Calculated properties

Cd2MgZnS2Se2 in Pm by r²SCAN+D3(BJ) -> hole eff. mass (directional harmonic avg.) 0.411 m0, highest zone-center phonon frequency of the computed cell 342.2 cm-1, alloy formation enthalpy from the Pm parent compounds CdZnSSe and CdMgSSe -9.973 meV per atom
YScAl4 in F-43m by GGA-PBEsol -> softest optical mode frequency at q = 0 (negative if unstable) 176.0 cm-1
Cu2Al2Se3S in C2 by GGA-PBEsol -> speed of sound (longitudinal, polycrystalline) 5.098 km s⁻¹, polycrystalline transverse sound velocity 2.608 km s⁻¹, elastic Debye temperature θD 318.3 K
LaGa3Al in I4mm by r²SCAN+rVV10+SOC -> E_f -0.53 eV/atom
Ba2ScO3F in P4/nmm, -0.8% [001] uniaxial strain by HSE -> softest optical mode frequency at q = 0 (negative if unstable) 46.62 cm-1
Ca3SnSe4 in Cmmm by optB88-vdW -> volume 27.0 Å³ per atom
Hf3ZrRu4Sb4 in P-43m by GGA-PBEsol -> bulk modulus 154 GPa
ordered Mg0.5Cd0.5Se in P-4m2, +1.5% biaxial strain parallel to (100) by TASK -> calculated electronic band gap 2.85 eV
Ba4SrAu2S7O in Cm, +1.5% biaxial strain parallel to (100) by PET-MAD-S 1.6 (machine-learned potential) -> softest optical mode frequency at q = 0 (negative if unstable) 41.29 cm-1
In2AgZn in P4mm by HISS -> calculated electronic band gap 0.00 eV
ZnIn4P4S in R3m by HSE -> volume 24.7 Å³ per atom
HfIn2Al in I-4m2 by HSE -> calculated electronic band gap 0.00 eV
AlGaP2O8 in C2 by r²SCAN+D3(BJ)-ATM -> static relative permittivity 4.4
SrLaAg2P2 in P-3m1 by PET-MAD-S 1.6 (machine-learned potential) -> Hill-averaged shear modulus GH 32.36 GPa, VRH-averaged elastic modulus E 83.05 GPa, elastic stiffness constant C11 119.8 GPa, elastic stiffness constant C12 50.84 GPa, elastic stiffness constant C13 42.70 GPa, elastic stiffness constant C33 77.96 GPa
GaB2As3 in Imm2 by PBEsol+D3(BJ) -> volume 15.9 Å³ per atom
Sr2GaNbO6 in I4/m by RPA@r²SCAN -> E_f -2.97 eV/atom